Crystal & Space group & System & Functional & Remark & Result & observed \\
\hline
monoclinic C7H8S & P21, no. 4 & - & HSE06+D3(BJ) & - & calculated band gap 4.8 eV & - \\
tetragonal Mn8Sn & I4/mmm, no. 139 & uniaxially strained by +2% along [001], zero transverse strain & hybrid DFT (HSE06) & - & calculated band gap 0.0 eV & - \\
AuIn2 & Fm-3m & +0.75% uniaxial strain along [111] & HISS & - & calculated band gap 0.0 eV & unstrained AuIn2 (Fm-3m): band gap = 0 eV (a metal, no gap) \\
Hf2TaB6 & P6/mmm & - & DFT (r2SCAN) & - & enthalpy of formation -0.9 eV/atom & - \\
monoclinic CmS2 & P21/m, no. 11 & - & HISS & - & calculated band gap 0.0 eV & - \\
La2Ir3PdSi4 & P-4m2 & - & PBEsol+U & - & DOS within ~0.2 eV of EF 0.610 states/eV per atom & - \\
monoclinic In3AlN2As2 & Pm, no. 6 & - & PET-MAD-S 1.6 (machine-learned potential) & - & atomic volume 22 Å^3/atom & - \\
orthorhombic La3ScBiSb3 & Amm2, no. 38 & - & DFT (r2SCAN) & - & atomic volume 33 Å^3/atom & - \\
tetragonal Ba2Ga3Al4Ge & P-4m2, no. 115 & +3% isotropic strain within the (001) plane & DFT (r2SCAN) & doubtful & strain energy 13.47 meV per atom & - \\
tetragonal Pd5Ag2Te & I4mm, no. 107 & - & HSE03+SOC & - & DOS within ~0.2 eV of EF 0.286 states/eV per atom & - \\
tetragonal Sc4ZnAuAg6 & I4mm, no. 107 & - & DFT (r2SCAN) & - & enthalpy of formation -0.4 eV/atom & - \\
rhombohedral Ni2Fe2Co3 & R3m, no. 160 & - & MEAM (force field) & - & G_VRH 82.56 GPa; Young's modulus (Voigt–Reuss–Hill average) 218.3 GPa; C11 315.2 GPa; C12 140.1 GPa; C13 145.0 GPa; C33 352.5 GPa & - \\
TiVGe2 & Pmm2 & - & DFT-PBEsol & - & enthalpy of formation -0.4 eV/atom & - \\
Al4N2PSb & Amm2 & - & DFT-PBEsol & - & atomic volume 16 Å^3/atom & - \\
tetragonal U2Pt2Sn & P4/mbm, no. 127 & - & DFT (LDA) & - & DOS within ~0.2 eV of EF 2.889 states/eV per atom; spin polarization near the Fermi level 75.20 %; largest atomic spin magnetic moment 1.537 μ_B & - \\
rhombohedral Y2ScNi9 & R-3m, no. 166 & P = 6 GPa & DFT-PBEsol & - & atomic volume 13 Å^3/atom & - \\
monoclinic NaRuO3 & P21/m, no. 11 & - & PBEsol+DMFT & - & long-time d-shell moment in the paramagnet (maximum over sites) 0.728 μ_B; largest instantaneous d-electron local moment 1.727 μ_B; mass enhancement factor 1.742 & - \\
orthorhombic IrGa & Pnma, no. 62 & - & SCAN & - & DOS within ~0.2 eV of EF 0.488 states/eV per atom & - \\
InAl7N2As6 & Pmm2 & - & PET-OMAD-S (machine-learned potential) & - & bulk modulus K 76 GPa & - \\
tetragonal CuNb2O6 & P42/mnm, no. 136 & - & r2SCAN+rVV10 & - & net spin moment 0.1 μ_B/atom & - \\
orthorhombic Hf3ZrO8 & Amm2, no. 38 & +2% isotropic strain within the (001) plane & r2SCAN+D3(BJ)-ATM & - & calculated band gap 4.6 eV & - \\
tetragonal IrPd2 & I4/mmm, no. 139 & P = 12 GPa & DFT-PBEsol & - & DOS within ~0.2 eV of EF 1.666 states/eV per atom; average vF 3.429 10⁵ m/s & - \\
orthorhombic Mn5Co & Amm2, no. 38 & - & r2SCAN+rVV10 & - & DOS within ~0.2 eV of EF 1.219 states/eV per atom & - \\
rhombohedral Y4C3 & R-3m, no. 166 & P = 4 GPa & DFT-PBEsol & - & DOS within ~0.2 eV of EF 0.579 states/eV per atom & - \\